According to r²SCAN, Zr3Ti2Mn3 in No. 160 has a computed energy band gap of 0.00 eV.
At the r²SCAN level, MgB2C2 in Cmce shows a computed energy band gap of 1.30 eV.
According to r²SCAN, Cr2Ge in P31m has a computed energy band gap of 0.00 eV.
At the HSE level, tribarium tungstate in No. 225 shows a computed energy band gap of 4.09 eV.
According to HSE, La12Cu5AlSi3S28 in No. 143 has a computed energy band gap of 2.69 eV.
According to HSE, aluminum orthophosphate in No. 82 has a computed energy band gap of 7.35 eV. When AlPO4 (phase not stated) is measured, the optical gap is 8.1 eV.
According to G0W0 with spin-orbit coupling, rhombohedral BiAlO3 in No. 161 has a computed energy band gap of 3.95 eV.
According to HSE, Mn2SeS in P-6m2 has a computed energy band gap of 2.12 eV.
At the r²SCAN level, Mn3Cu4Te in No. 38 shows a computed energy band gap of 0.00 eV.
At the GW (G₀W₀@r2SCAN) level, AlWO4 in No. 12 shows a computed energy band gap of 2.68 eV.
According to DD-RSH-CAM, magnesium sulphide in No. 140 has a computed energy band gap of 5.02 eV.
At the r2SCAN+rVV10 level, MnFeSe2I in No. 2 shows a computed energy band gap of 0.00 eV.